compound  symmetry  case  method  enthalpy of formation [eV/atom]  measured
ThMnAl  Imma  -  r2SCAN meta-GGA  -0.30  -
Li2Ag5Cd  Pbam  -  r2SCAN meta-GGA  -0.14  -
TaRh  Pmma  -  r2SCAN meta-GGA  -0.49  -
Mg2SnGeN4  Pmn2_1  -  r2SCAN meta-GGA  -0.60  -
Lu5Ga3  P6_3/mcm  -  r2SCAN+rVV10  -0.56  -
orthorhombic perovskite CaZrO3  -  -  r2SCAN meta-GGA  -3.60  formation enthalpy = -1766.9 kJ/mol (298 K)
Y2SbS  Pnma  -  r2SCAN meta-GGA  -1.82  -
Ir3B2  Fdd2  -  DFT (PBEsol)  -0.17  -
ThSiTe  I4/mmm  -  r2SCAN+rVV10  -1.02  -
Bi17Sc6GaO36  P1  -  r2SCANh  -1.87  -
Ge2TeSe  R-3m  -  r2SCAN+rVV10  -0.08  -
Mn2Al  I4/mmm  -  r2SCAN meta-GGA  -0.19  -
TmAgMo2O8  P4/nnc  -  HSE06 hybrid DFT  -2.14  -
Ge2Te3  P-31c  -  r2SCAN+rVV10  -0.03  -
ordered Ga0.5Al0.5Sb  P-4m2  -  HSE06 hybrid DFT  -0.27  -
W3Al4Ge2  C2  -  r2SCAN meta-GGA  -0.09  -
MgNi3C  Pm-3m  -  r2SCAN meta-GGA  -0.11  -
KCaI3  Cmcm  -  r2SCAN meta-GGA  -1.80  -
GaAl31Si16Te16  P2  -  HSEsol  -0.19  -
Mg4ZrTi5O16  P1  spin polarization neglected  r2SCANh  -3.26  -
weberite-type Y3TaO7  C222_1  spin polarization neglected  r2SCAN meta-GGA  -3.71  -
Ti4MoC5  R-3m  -  r2SCAN meta-GGA  -0.80  -
BaGe3  P6_3/mmc  -  r2SCAN meta-GGA  -0.39  -
Cu24Al7Ge  Imm2  -  r2SCAN meta-GGA  -0.17  -